Computed values

At the DFT (PBE) level, the (10$\bar{1}$0) surface of aluminium nitride (10.8 Å film) shows a mean distance to the nearest neighbour of 1.848 Å, a distance between the film's outermost nuclei of 8.939 Å and a shortest distance between two atoms of 1.773 Å.

At the r2SCAN+D3(BJ) level, monoclinic hafnium zirconate in C2/m shows a computed widest gap near the Fermi level of 4.658 eV and a computed gap between filled and empty levels of 4.658 eV.

At the r2SCAN meta-GGA level, neutral Vac$_{Ru}$ in cubic TaRu$_{3}$ in Pm$\bar{3}$m (32-atom cell, Ta-rich) (remark: doubtful: it includes the strain energy of another functional's geometry) shows a formation energy of 2.0 eV.

According to SevenNet-l3i5 (machine-learned potential), rhombohedral Bi2MgSn in R3m, rhombohedral has a formation energy of 0.0 eV/atom.